NiIn$_2$O$_4$ (Imma) | PBEsol | magnetization M 0.3 μB per atom
MnFe2In (P4/mmm) | r2SCAN | magnetization M 2.2 μB per atom